Calculations on the ligand transfer F* + HCOOH → HCOO* + HF, which hands HCOO to a top In atom (originally bonded to 3 O and 3 F) on fluorinated bixbyite In2O3(111) with 3.4 F/nm² (1.78 nm² cell) with r²SCAN+rVV10 (remark: the ligand ends on another atom) yield a O-In distance in the product between the atoms that were meant to bond of 4.71 Å.